ruthenium nickel aluminum germanide (Ru2Ni4AlGe5) (space group I4/mmm)
functional: r2SCAN
remark: doubtful: the cell and its end members may not have kept one structure
energy of mixing ΔE_mix (reference states: RuNi2Al3 and RuNi2Ge3, both in space group P4/mmm): -6.849 meV per atom